Calculated properties

formula, symmetry, case, functional, remark, total magnetization of the cell [μ_B]
Cu4Ni3, "I4/mmm, #139", "point defect Ni_{Cu}^0 (site 1 of 2), periodic cell with 35 atoms", PBEsol, doubtful, 4.652